{"formula": "AgAu5Ga2Bi2", "sg": "P3m1", "xc": "PET-OMat-S (machine-learned potential)", "lowest q = 0 optical phonon frequency ν_opt (minus sign if imaginary) [cm-1]": 10.23}
{"formula": "Ge₆PtS₂Se₅", "sg": "C2/m", "case": "at 2 GPa", "xc": "GGA-PBEsol", "lattice constant a [Å]": 12.71, "b-axis lattice constant [Å]": 3.794, "unit-cell edge length c [Å]": 11.68, "ρ [g/cm^3]": 6.506, "average distance from each atom to its closest neighbor [Å]": 2.560, "shortest Ge–X distance (X in the first shell) [Å]": 2.553}
{"formula": "ordered Hf₀.₂Ti₀.₈C", "sg": "R3̄m", "case": "-3% uniaxial strain along [11-20]", "xc": "GGA-PBEsol", "D(E) averaged from about 0.2 eV below to about 0.2 eV above EF [states/eV per atom]": 0.148, "energy relative to the unstrained structure [meV/atom]": 13.86, "uniaxial stress (tension positive) [GPa]": -14.07}
{"formula": "Ca₈Pd", "sg": "Fm3̄m", "xc": "DFT-LDA", "shear modulus (VRH average) [GPa]": 11.60, "Young's modulus E in the Hill approximation [GPa]": 30.30, "elastic stiffness constant C11 [GPa]": 36.07, "elastic stiffness constant C12 [GPa]": 21.02, "elastic stiffness constant C44 [GPa]": 15.50}